Computed values

formula & system & theory & remark & binding energy per atom against isolated adatoms (positive if bound) [eV] & energy to detach one atom as an isolated adatom [eV] & energy per atom relative to the bulk metal [eV] & binding energy per atom against free atoms (positive if bound) [eV] & energy to split into adsorbed clusters of 2 and 2 atoms [eV] \\
\hline
4-atom Rh cluster on CH$_3$-terminated Si(111), with one CH$_3$ per top-layer Si atom & lowest-energy structure found, unreacted with the surface & r2SCAN+rVV10 & this method missed its lab check; may include a change of the surface itself; an atom lies within the surface; the lowest form lies wholly beneath the top layer; a much lower form may have been missed; the flat form isn't level & 0.86 & 1.50 & 0.23 & 5.56 & 2.12 \\